Computed values

interstitial H near the Si3N4/GaN interfaces on both polar faces, 5.4 Å into the GaN from interface 2, the N face, (000-1), of GaN against Si3N4, bonded to 1 Ga + 1 N at charge +1, bonded to 3 Ga at charge -1 by hybrid DFT (HSE06) (remark: one site in one model) => net spin polarization N↑ − N↓ in charge state +1 0.00 μ_B, shortest bond length of the H atom, to N, charge state +1 1.007 Å, intrinsic atomic orbital (IAO) partial charge of H in charge state +1 0.24 e
tungsten (Im-3m), O interstitial (O_i), ground-state configuration, O adjacent to 4 W, O2 gas as the O reservoir by RPBE on rescaled r2SCAN geometries (remark: the same calculation in r2SCAN missed its lab check on heats of solution) => dissolution energy neglecting zero-point vibrations 1.21 eV, zero-point-corrected dissolution energy (zero-point term from r²SCAN) 1.28 eV